formula  case  theory  remark  result
clean (100)-oriented TiN surface  reaction Mo(CO)6 → Mo(CO)5* + CO* at a full inhibitor layer of benzenethiol (bound by PhSH → C6H5S* + ½ H2; 2.8 per nm²), less one molecule per cell,, 1.78 nm² surface unit cell  r2SCAN+rVV10  not checked against measurements; the inhibitors move aside, over an unknown barrier  ΔE‡ relative to the separated reactants -0.03 eV; increase in TS energy caused by the inhibitor, relative to the uninhibited surface, each at its best site 1.06 eV; reaction energy with the products still adsorbed, referenced to the separated reactants -0.98 eV
bare ruthenium(0001)  reaction HfCp(NMe2)3 → Hf(C5H5)(NMe2)2* + NMe2* (HfCp(NMe2)3 = (cyclopentadienyl)tris(dimethylamido)hafnium) at a full inhibitor layer of octylphosphonic acid (bound by OctPO3H2 → PC8H18O3* + ½ H2; 5.7 per nm²), 1.57 nm² surface unit cell  r2SCAN+rVV10  not checked against measurements; a surface atom is drawn up, over an unknown barrier; from a constrained structure, not a true saddle  ΔE‡ relative to the separated reactants 10.05 eV; ETS − EIS, with the adsorbed state as initial state (IS) 10.55 eV; increase in TS energy caused by the inhibitor, relative to the uninhibited surface, each at its best site 12.53 eV
bare copper(111)  reaction HfCp(NMe2)3 → Hf(C5H5)(NMe2)2* + NMe2* (HfCp(NMe2)3 = (cyclopentadienyl)tris(dimethylamido)hafnium) at a full inhibitor layer of butanoic acid (bound by nPrCOOH → C4H7O2* + ½ H2; 6.1 per nm²), 1.48 nm² surface unit cell  optB88-vdW//r2SCAN+rVV10  not checked against measurements; a structure isn't fully relaxed; a surface atom is drawn up, over an unknown barrier; from a constrained structure, not a true saddle; its electronic state is in doubt  ΔE‡ relative to the separated reactants 2.67 eV; ETS − EIS, with the adsorbed state as initial state (IS) 3.42 eV; increase in TS energy caused by the inhibitor, relative to the uninhibited surface, each at its best site 3.06 eV
amorphous HfO2 with 6.7 OH/nm²  reaction [C6H6N]* + HfCp(OMe)3 → OMe* + [C6H6N]Hf(C5H5)(OMe)2 (HfCp(OMe)3 = (cyclopentadienyl)trimethoxohafnium) at a full inhibitor layer of aniline (bound by aniline + OH* → C6H6N* + H2O; 4.2 per nm²), 1.19 nm² surface unit cell  optB88-vdW//r2SCAN+rVV10  not checked against measurements; one patch of a glass that a learned potential made  ΔE‡ relative to the separated reactants 0.73 eV; ETS − EIS, with the adsorbed state as initial state (IS) 1.57 eV; reaction energy with the products still adsorbed, referenced to the separated reactants -0.95 eV; ΔEr for non-interacting reactants going to non-interacting products 0.01 eV